DFT results

With DFT (r2SCAN), we obtain for InTi3Se6 (space group R-3) a ħω_ph at 50% of cumulative ρ(77 K) of 10 meV.
With DFT (r2SCAN), we obtain for Sr2ZnSbN (space group P21/m) a slope of the CB edge energy vs. temperature at room temperature in a fixed cell of -0.17 meV/K, a conduction band edge shift due to zero-point motion in a fixed cell of -45 meV and a conduction band edge shift at room temperature (fixed lattice) of -80 meV.
Calculations on electrons in RbLuS2 (space group R-3m) with r2SCAN + SOC yield a maximum PF/τ at room temperature of 12 ×10¹⁰ W/(m K² s), a maximum PF/τ at 600 K of 33 ×10¹⁰ W/(m K² s) and a maximum PF/τ at 900 K of 60 ×10¹⁰ W/(m K² s).
With r2SCAN and r2SCAN+rVV10, we obtain for monoclinic KNdSiS4 (space group P21) a refractive index for light polarized at θ = 3° from z and φ = 0° from x of 1.940, a refractive index for light polarized along the b axis of 2.142 and a refractive index for light polarized at θ = 87° from z and φ = 180° from x of 2.198.
Calculations on tetragonal Ba2CoSi2O7 with hybrid DFT (HSE06) yield a high-frequency dielectric constant ε∞ of 2.88, a refractive index (RI) of 1.70, a Δn of 0.009, a normal-incidence reflectance below the band gap of 0.067 and an electronic polarizability of 16.9 Å³ per formula unit.
Calculations on rhombohedral Ba2AlRuO6 (space group R-3m) with DFT (r2SCAN) yield a mean on-site force constant Φii of Ba of 109 N/m, a mean on-site force constant Φii of Al of 256 N/m, a mean on-site force constant Φii of Ru of 577 N/m and a mean on-site force constant Φii of O of 186 N/m.
With r2SCAN+U, we obtain for monoclinic LaV(PO4)2 (space group C2) a Ps of 12.1 μC/cm² and a barrier height for polarisation switching, upper bound of 1.8 meV atom⁻¹.
With DFT (r2SCAN), we obtain for hexagonal NaNbSe2 (space group P63/mmc) an average phonon frequency of the Na atoms of 172 cm-1, an average phonon frequency of the Nb atoms of 204 cm-1 and an average phonon frequency of the Se atoms of 173 cm-1.
Calculations on monoclinic Sr2AgBiO6 (space group P21/c) (at 300 K) with DFT (r2SCAN) yield a third-order force as a percentage of the second-order force for classical thermal displacements of 18, a Γ_4ph as a percentage of Γ_total for heat-carrying phonons of 6 and a coherences' conductivity κC as a percentage of total lattice thermal conductivity of 8.
Calculations on monoclinic Hg2CdTe3 (space group Cc) (at 300 K) with r2SCAN+rVV10 yield a single-grain lattice thermal conductivity κl (a axis, 100 nm grain) of 0.40 W/mK, a κL along b in a single 100 nm grain of 0.38 W/mK and a lattice contribution to the thermal conductivity along c within one grain of size 100 nm of 0.43 W/mK.
With r2SCAN+rVV10, we obtain for trigonal GaSiAsS (space group P3m1) (at 600 K) a single-grain lattice thermal conductivity κl (a axis, 100 nm grain) of 12 W/mK, a κL along b in a single 100 nm grain of 12 W/mK and a lattice contribution to the thermal conductivity along c within one grain of size 100 nm of 0.63 W/mK.
With DFT (r2SCAN), we obtain for BaTb2PdO5 (space group P4/mbm) (at 300 K) a 50% quantile of the κL-weighted phonon frequency distribution for a 100 nm grain size of 83 cm-1 and a 90% quantile of the κL-weighted phonon frequency distribution for a 100 nm grain size of 328 cm-1.
Calculations on Cu2ZnGeTe3S (space group Cm) (at 300 K) with r2SCAN+rVV10 yield a single-grain lattice thermal conductivity κl (a axis, 100 nm grain) of 3.7 W/mK, a κL along b in a single 100 nm grain of 3.6 W/mK and a lattice contribution to the thermal conductivity along c within one grain of size 100 nm of 3.1 W/mK.
With r2SCAN+rVV10, we obtain for monoclinic CoTeSe2 (space group P21/m) (at 300 K) (remark: metallic, and in good metals electrons carry most of the heat; the lattice part leaves out scattering by electrons, so may be too high) a single-grain lattice thermal conductivity κl (a axis, 100 nm grain) of 1.1 W/mK, a κL along b in a single 100 nm grain of 2.5 W/mK and a lattice contribution to the thermal conductivity along c within one grain of size 100 nm of 0.44 W/mK.
With DFT (r2SCAN), we obtain for ScGe2TaO8 (space group I-4m2) a largest electro-optic tensor element rij of 2.29 pm/V, a maximum n³r of 21.3 pm/V and a largest electro-optic n³r normalised to the permittivity along the field of 1.27 pm/V.
Calculations on conduction-band electrons in trigonal CaMg2SbAs (space group P3m1) with r2SCAN + SOC yield a thermoelectric power (TEP) at room temperature with doping of 1e+18 per cubic centimetre of -545 μV K⁻¹, a thermoelectric power (TEP) at room temperature with doping of 1e+19 per cubic centimetre of -348 μV K⁻¹, a thermoelectric power (TEP) at room temperature with doping of 1e+20 per cubic centimetre of -165 μV K⁻¹ and a thermoelectric power (TEP) at room temperature with doping of 1e+21 per cubic centimetre of -41 μV K⁻¹.
Calculations on hexagonal ScInO3 (space group P63/mmc) with DFT (r2SCAN) yield a vibrational frequency with the highest IR intensity of 315 cm-1, an intensity of the strongest IR band of 1395 km/mol, a total intensity of the IR-active modes of 4372 km/mol and a maximum polar-mode LO frequency ωLO of 734 cm-1.
With DFT (r2SCAN), we obtain for cubic ScRu3C (space group Pm-3m) a Raman scattering efficiency S of the strongest mode of 0 ×10⁻⁹ per cm per sr and a total Raman scattering efficiency of 0 ×10⁻⁹ per cm per sr.
With DFT (r2SCAN), we obtain for monoclinic LiGaW2O8 (space group P2/c) an average phonon frequency of the Li atoms of 289 cm-1, an average phonon frequency of the Ga atoms of 221 cm-1, an average phonon frequency of the W atoms of 194 cm-1 and an average phonon frequency of the O atoms of 487 cm-1.
With DFT (r2SCAN), we obtain for monoclinic IrSbP (space group P21/c) an average phonon frequency of the Ir atoms of 156 cm-1, an average phonon frequency of the Sb atoms of 165 cm-1 and an average phonon frequency of the P atoms of 355 cm-1.
Calculations on LaScS3 (space group Pnma) with DFT (r2SCAN) yield a nearest-neighbour bond length d(Sc–S) of 2.54 Å and a nearest-neighbour bond length d(La–S) of 2.88 Å.
With r2SCAN+rVV10 and r2SCAN, we obtain for BaSb2F12 (space group P-1) an electron polaron coupling constant α of 5.15, a conduction-band polaron binding energy of 191 meV, an effective mass of the electron polaron of 3.3 m0 and an average ħω_LO of 34 meV.
Calculations on hexagonal MnNb3S6 (space group P6322) with DFT (r2SCAN) yield a 1D u_rms(Mn) at 298 K of 0.092 Å, a 1D u_rms(Nb) at 298 K of 0.066 Å and a 1D u_rms(S) at 298 K of 0.074 Å.
With hybrid DFT (HSE06), we obtain for rhombohedral Na4HgP2 (space group R-3m) a high-frequency dielectric constant ε∞ of 5.18, a refractive index (RI) of 2.28, a Δn of 0.567, a normal-incidence reflectance below the band gap of 0.152 and an electronic polarizability of 25.0 Å³ per formula unit.